{"compound": "ZnCdSe2", "space_group": "P3m1, trigonal", "method": "r2SCAN+rVV10", "electric field gradient (EFG) Vzz at cadmium nuclei [×10²¹ V/m²]": -0.88, "Cd quadrupolar asymmetry parameter ηQ": 0.00, "electric field gradient (EFG) Vzz at zinc nuclei [×10²¹ V/m²]": -0.56, "Zn quadrupolar asymmetry parameter ηQ": 0.00, "Zn NQCC (absolute value) [MHz]": 1.66, "highest-frequency Zn NQR line [MHz]": 0.497}
{"compound": "SrCu2SiP", "space_group": "I4mm", "method": "DFT (r2SCAN)", "electric field gradient (EFG) Vzz at strontium nuclei [×10²¹ V/m²]": 0.29, "Sr quadrupolar asymmetry parameter ηQ": 0.00, "Sr NQCC (absolute value) [MHz]": 2.14, "highest-frequency Sr NQR line [MHz]": 0.357, "electric field gradient (EFG) Vzz at copper nuclei [×10²¹ V/m²]": -0.61, "Cu quadrupolar asymmetry parameter ηQ": 0.40}